Computed values

Task: estimate the PET-OMAD-S+D3(BJ) (machine-learned potential) result for a neutral sulfur vacancy defect (site 4 of 6) in Hf1 S6 Se4 Sn4 (space group P3m1, no. 156) (45-atom cell, μi = μi(pure element)).
Answer: E_form 1.78 eV